DFT results

crystal & space group & theory & result \\
\hline
terbium osmium oxide (Tb3OsO7) & Cmcm, No. 63 & r2SCAN & maximum sphere-projected spin moment ms without 4f moments 1.29 Bohr magnetons; energy of the most stable non-altermagnetic spin configuration with respect to the most stable altermagnetic one -3.0 meV per magnetic atom \\
Er2Cu(SO4)2(TeO3)2 & P-1, No. 2 & r2SCAN+U & maximum sphere-projected spin moment ms without 4f moments 0.72 Bohr magnetons \\
DyCrTeO6 & P-31c, No. 163 & r2SCAN+U & maximum sphere-projected spin moment ms without 4f moments 2.42 Bohr magnetons \\
barium neodymium ruthenium oxide (Ba3NdRu2O9) & P6_3/m, No. 176 & r2SCAN & maximum sphere-projected spin moment ms without 4f moments 1.35 Bohr magnetons; energy of the most stable non-altermagnetic spin configuration with respect to the most stable altermagnetic one -90 meV per magnetic atom \\
erbium chromium oxide (ErCrO3) & Pnma, No. 62 & r2SCAN+U & maximum sphere-projected spin moment ms without 4f moments 2.37 Bohr magnetons; mean spin splitting ⟨ΔEs⟩ of the filled bands (topmost 1 eV) 0.021 eV; average spin splitting in the lowest 1 eV of unoccupied states 0.015 eV; energy of the most stable non-altermagnetic spin configuration with respect to the most stable altermagnetic one 2.2 meV per magnetic atom \\
neodymium nickel oxide (Nd2NiO4) & I4/mmm, No. 139 & r2SCAN+U & maximum sphere-projected spin moment ms without 4f moments 1.58 Bohr magnetons \\
BaHo2NiO5 & Immm & r2SCAN+U & maximum sphere-projected spin moment ms without 4f moments 1.60 Bohr magnetons \\
neodymium ruthenium bromide (Nd6RuBr10) & P-1, No. 2 & r2SCAN+rVV10 & maximum sphere-projected spin moment ms without 4f moments 0.18 Bohr magnetons \\
PrCoSb2 & P4/nmm & r2SCAN & maximum sphere-projected spin moment ms without 4f moments 1.41 Bohr magnetons \\
NdCrOSe2 & C2/m, No. 12 & r2SCAN & maximum sphere-projected spin moment ms without 4f moments 2.93 Bohr magnetons \\
praseodymium copper oxide (Pr2CuO4) & Cmce, No. 64 & r2SCAN+U & maximum sphere-projected spin moment ms without 4f moments 0.61 Bohr magnetons; mean spin splitting ⟨ΔEs⟩ of the filled bands (topmost 1 eV) 0.014 eV; average spin splitting in the lowest 1 eV of unoccupied states 0.006 eV; energy of the most stable non-altermagnetic spin configuration with respect to the most stable altermagnetic one 0.0 meV per magnetic atom \\
orthorhombic Ba2TmCu3O7 & - & r2SCAN & maximum sphere-projected spin moment ms without 4f moments 0.42 Bohr magnetons \\
Pr-Co-Ga compound Pr3Co3Ga & Cmcm, No. 63 & r2SCAN & maximum sphere-projected spin moment ms without 4f moments 1.55 Bohr magnetons; energy of the most stable non-altermagnetic spin configuration with respect to the most stable altermagnetic one -112 meV per magnetic atom \\
thulium cobalt silicide (TmCoSi) & Pnma, No. 62 & r2SCAN & maximum sphere-projected spin moment ms without 4f moments 0.91 Bohr magnetons; mean spin splitting ⟨ΔEs⟩ of the filled bands (topmost 1 eV) 0.043 eV; average spin splitting in the lowest 1 eV of unoccupied states 0.058 eV; maximum spin polarisation of the current 17 %; energy of the most stable non-altermagnetic spin configuration with respect to the most stable altermagnetic one 3.8 meV per magnetic atom \\
Ho2Fe2Si2C & C2/m & r2SCAN & maximum sphere-projected spin moment ms without 4f moments 1.40 Bohr magnetons \\
Tb-Cr-Al compound TbCr4Al8 & I4/mmm, No. 139 & r2SCAN & maximum sphere-projected spin moment ms without 4f moments 2.90 Bohr magnetons; energy of the most stable non-altermagnetic spin configuration with respect to the most stable altermagnetic one -205 meV per magnetic atom \\
ErTi2Ga4 & I4/mmm & r2SCAN & maximum sphere-projected spin moment ms without 4f moments 0.74 Bohr magnetons \\
Er-Fe-Ga compound Er2FeGa8 & P4/mmm, No. 123 & r2SCAN & maximum sphere-projected spin moment ms without 4f moments 2.00 Bohr magnetons \\
samarium manganese germanide (SmMn2Ge2) & I4/mmm, No. 139 & r2SCAN & maximum sphere-projected spin moment ms without 4f moments 3.59 Bohr magnetons \\